Simulation summary

Calculations on the band of the bend of CH bonded to two C and Co (the 2nd highest in wavenumber of 6 such; one mode per cell) at the reacting site after the step CoCp(CO)2 → Co(C5H5)(CO)* + CO* on bare Mo(110) (1.1 nm² cell) with DFT-PBEsol (remark: such values missed their lab check in r2SCAN+rVV10; the product may have lower forms) yield a harmonic frequency of 1204 cm⁻¹. Calculations on the band of the Hf-S stretch of S bonded to Ge and Hf (mixed with the Ge-S stretch of S bonded to Ge and Hf; one mode per cell) at the reacting site after the step S-H* + HfCl4 → S-HfCl3* + HCl on Ge(100)-(2×1), with one SH and one H on each dimer, and every SH on the same side of the row (1.3 nm² cell) with rev-vdW-DF2 (remark: the product may have lower forms) yield a harmonic frequency of 347 cm⁻¹. With r2SCAN+rVV10, we obtain for the band of the bend of OH bonded to Hf and Si (mixed with the Si-O stretch of O bonded to Hf and Si; the higher in wavenumber of 2 such; one mode per cell) at the reacting site after the step (O)2HfCl2* + H2O → (O)2HfCl(OH)* + HCl (earlier: HfCl4 binds at O-H and loses Cl as HCl, then the grafted group loses Cl as HCl to another O-H) on a-SiO$_2$ surface at a coverage of 4.1 OH/nm² (1.5 nm² cell) (remark: such values missed their lab check in r2SCAN+rVV10; one small patch, and a learned potential made the glass; the product may have lower forms) a harmonic frequency of 1014 cm⁻¹. With DFT-PBEsol, we obtain for the band of the Al-O stretch of OH bonded to Al (mixed with the bend of OH bonded to Al; the 2nd highest in wavenumber of 3 such; one mode per cell) on a-Al$_2$O$_3$ surface at a coverage of 7.2 OH/nm² (1.1 nm² cell) (remark: such values missed their lab check in r2SCAN+rVV10; one small patch, and a learned potential made the glass) a harmonic frequency of 771 cm⁻¹. Calculations on N on As's site next to Te on As's site in zinc-blende GaAs [F-43m] (charge +1, Cs symmetry, local vibrational mode: the highest of 3, mainly a stretch of Ga-N) with RPBE at r2SCAN's lattice yield a harmonic mode frequency ω (64-site supercell, Brillouin zone sampled at one point) of 480 cm⁻¹. With DFT-PBEsol, we obtain for the band of the bend of OH bonded to two Zn (one mode per cell) at the reacting site before the step O-H* + SiH3(NiPr2) → O-SiH3* + HNiPr2 on a-InGaZnO$_4$ surface at a coverage of 6.9 OH/nm² (1.2 nm² cell) (remark: such values missed their lab check in r2SCAN+rVV10; one small patch, and a learned potential made the glass) a harmonic frequency of 767 cm⁻¹. With r2SCAN+rVV10, we obtain for the band of the symmetric Ru-F stretch of F bonded to three Ru (one mode per cell) at the reacting site before the step WF5* → WF4* + F* (earlier: WF6 dissociates at its bond to F) on bare Ru(0001) surface (1.0 nm² cell) (remark: such values missed their lab check in r2SCAN+rVV10) a harmonic frequency of 384 cm⁻¹. With HSE06 at r2SCAN's lattice, we obtain for a complex of Sc at the Si position and an O interstitial in 4H-SiC [P6$_3$mc] (4H polytype, charge 0, Cs symmetry, local vibrational mode: the 2nd highest of 2, mostly of atoms other than the defect's O) (remark: may lie within the host's longitudinal optical band) a harmonic vibrational frequency of 991 cm⁻¹. Calculations on a loss peak (mostly the umbrella of CH3 bonded to Si) in the infrared difference spectrum (after less before, reacting groups only, field normal to the surface, 20 cm-1 line width) of the step Cl* + SiMe3* → SiMe3Cl (earlier: SiMe3Cl dissociates at its bond to Cl) on bare Ir(111) surface (1.0 nm² cell) with r2SCAN+rVV10 (remark: such values missed their lab check in r2SCAN+rVV10; the product may have lower forms) yield a harmonic frequency of 1255 cm⁻¹. Calculations on Ge on Y's site next to Si on Y's site in cubic Y2O3 [Ia-3] (charge 0, C1 symmetry, local vibrational mode: the 4th highest of 4, mainly a stretch of O-Si) with DFT-r2SCAN (remark: its lab check passed, but had no case like this) yield a harmonic vibrational frequency of 738 cm⁻¹, a wavenumber ν̃ in the harmonic approximation (Si-30 replacing Si-28 on the defect's Si site) of 733 cm⁻¹ and a harmonic wavenumber after ¹⁶O → ¹⁸O isotopic substitution of one oxygen atom 1.69 Å from the defect's silicon of 717 cm⁻¹. Calculations on B on Mg's site next to Ga on Mg's site in MgO [Fm-3m] (charge +2, Cs symmetry, local vibrational mode: the highest of 4) with PBEsol at r2SCAN's lattice (remark: its lab check passed, but had no case like this) yield a harmonic vibrational frequency of 1139 cm⁻¹. Calculations on the band of the Sn-H stretch of SnH3 bonded to Ge (one mode per cell) at the reacting site after the step SnH4(g) → SnH3* + H* (at neighbouring atoms of two dimers in one row (bare Ge and bare Ge)) on clean Si(001)-(2×1) surface (2.4 nm² cell) with DFT-PBEsol (remark: the product may have lower forms) yield a harmonic frequency of 1881 cm⁻¹. Calculations on a complex of Al at the La position and Zr at the La position in A-La$_2$O$_3$ (charge -1, C1 symmetry, local vibrational mode: the 2nd highest of 4 found about its light atoms) with DFT-r2SCAN (remark: its lab check passed, but had no case like this) yield a harmonic vibrational frequency of 686 cm⁻¹. Calculations on a complex of P at the Si position and an O interstitial in beta-Si$_3$N$_4$ (charge 0, Cs symmetry, local vibrational mode: the 2nd highest of 3, mostly of atoms other than the defect's P and O, in a phonon gap) with PBEsol at r2SCAN's lattice (remark: its lab check passed, but had no case like this) yield a harmonic vibrational frequency of 827 cm⁻¹. Calculations on As on N's site next to B on Ga's site in wurtzite GaN [P63mc] (charge +1, Cs symmetry, local vibrational mode: the highest of 7) with RPBE at r2SCAN's lattice yield a harmonic vibrational frequency of 830 cm⁻¹. With DFT-r2SCAN, we obtain for interstitial H in α-SnO [P4/nmm] (charge +1, C1 but nearly Cs symmetry, local vibrational mode: the highest of 3, mainly a stretch of O-H) (remark: the structure may be metastable in r2SCAN) a harmonic vibrational frequency of 3273 cm⁻¹, a harmonic frequency with the defect's H replaced by D of 2384 cm⁻¹ and a harmonic wavenumber after ¹⁶O → ¹⁸O isotopic substitution of one oxygen atom 0.99 Å from the defect's hydrogen of 3262 cm⁻¹. With rev-vdW-DF2, we obtain for the band of the Si-Cl stretch of Cl bonded to Si (mixed with the skeletal bend at Si bonded to three Cl and two O; one mode per cell) at the reacting site after the step O-H* + SiCl4 → O-SiCl3* + HCl on hydroxyl-terminated monoclinic HfO$_2$($\bar{1}$11) with 2.3 terminal and 2.3 bridged OH per nm² (1.3 nm² cell) (remark: such values missed their lab check in r2SCAN+rVV10; the product may have lower forms) a harmonic frequency of 487 cm⁻¹. With DFT-r2SCAN, we obtain for a complex of N at the O position and N at the O position in anatase TiO$_2$ [I4$_1$/amd] (charge +2, Ci but nearly C2h symmetry, local vibrational mode: the only one, mainly a stretch of N-N) (remark: its lab check passed, but had no case like this) a harmonic vibrational frequency of 1567 cm⁻¹ and a harmonic vibrational wavenumber after double ¹⁴N → ¹⁵N substitution of the defect's two N atoms of 1514 cm⁻¹. Calculations on the band of the bend of OH bonded to two Zr (the highest in wavenumber of 3 such; 3 modes per cell) at the reacting site before the step O-H* + MoO2Cl2 → O-MoO2Cl* + HCl on hydroxylated monoclinic ZrO2(001), with 7.5 bridging OH per nm² (1.1 nm² cell) with r2SCAN+rVV10 (remark: such values missed their lab check in r2SCAN+rVV10) yield a harmonic vibrational frequency (intensity-weighted average) of 1032 cm⁻¹ and a harmonic wavenumber after deuteration (H → D) of 749 cm⁻¹. With RPBE at r2SCAN's lattice, we obtain for a complex of B at the Al position and Y at the Al position in wurtzite AlN [P6$_3$mc] (charge +1, Cs symmetry, local vibrational mode: the 2nd highest of 2) a harmonic vibrational frequency of 974 cm⁻¹. With rev-vdW-DF2, we obtain for the band of the bend of CH bonded to two C and Ru (the 5th highest in wavenumber of 6 such; 2 modes per cell) at the reacting site after the step RuCp2 → Ru(C5H5)* + C5H5* on bare Ta(110) (1.2 nm² cell) (remark: such values missed their lab check in r2SCAN+rVV10; the product may have lower forms) a harmonic vibrational frequency (intensity-weighted average) of 850 cm⁻¹. Calculations on a complex of Si at the Ga position and Zn at the Ga position in monoclinic Ga$_2$O$_3$ (charge +1, at a 4-fold site of Ga, C1 symmetry, local vibrational mode: the 4th highest of 4, mostly of atoms other than the defect's Si) with DFT-r2SCAN (remark: its lab check passed, but had no case like this; may lie within the host's longitudinal optical band) yield a harmonic vibrational frequency of 820 cm⁻¹ and a wavenumber ν̃ in the harmonic approximation (Si-30 replacing Si-28 on the defect's Si site) of 818 cm⁻¹. Calculations on a complex of Cl at the O position and a H interstitial in cuprite Cu$_2$O (charge 0, C1 symmetry, local vibrational mode: the 2nd highest of 3) with DFT-r2SCAN (remark: the structure may be metastable in r2SCAN; may depend on the cell's size and k-points) yield a harmonic vibrational frequency of 1378 cm⁻¹ and a harmonic frequency with the defect's H replaced by D of 982 cm⁻¹. Calculations on a complex of Mo at the In position and an O self-interstitial in cubic In$_2$O$_3$ (charge +1, C1 symmetry, local vibrational mode: the 2nd highest of 6) with DFT-r2SCAN (remark: its lab check passed, but had no case like this) yield a harmonic vibrational frequency of 719 cm⁻¹, a harmonic frequency ω with the defect oxygen atom labeled as ¹⁸O instead of ¹⁶O of 712 cm⁻¹ and a harmonic vibrational frequency with one ¹⁶O atom 2.40 Å from the defect's O replaced by ¹⁸O of 703 cm⁻¹.